Simulation summary

* rearranged form of fluorinated monoclinic HfO2(-111), with F, then modified (O replaced by 2 F: 1.5 per nm²), recoil ejection of HfF5 from the surface, kick along the outward normal to the group HfF5 as a whole with ligands that it shared with its neighbours, which has 2 Hf-O, 1 Hf-F and 5 F-Hf bonds to the surface and whose Hf lies 3.77 Å below the highest atom, 1.31 nm² cell at 0 K: RPBE on r2SCAN geometries (remark: not checked against measurements) unrelaxed removal energy of neutral HfF5 (all atoms fixed) 11.76 eV
* initially clean Al(110) with 13.3 F atoms added per nm², recoil ejection of AlF from the surface, whole AlF group kicked away from the surface along its normal, ligands shared with neighbours included, 1 Al-Al, 5 Al-F and 1 F-Al surface bonds, Al 2.37 Å below the topmost atom, 0.90 nm² slab cell at 0 K: PBEsol on r2SCAN geometries (remark: the same calculation in r2SCAN missed its lab check on differences between elements' cohesive energies) unrelaxed removal energy of neutral AlF (all atoms fixed) 7.54 eV